Calculated properties

Calculations on Co-doped Σ11 (113)[1-10] symmetric tilt grain boundary in fcc Cu (areal solute density 1/0.85 nm⁻²) with RPBE (remark: only its sign in r2SCAN was checked against measurements) yield a Rice-Wang change in work of separation per solute atom, solute at its most stable site on either fracture surface (negative if embrittling) of -0.04 eV.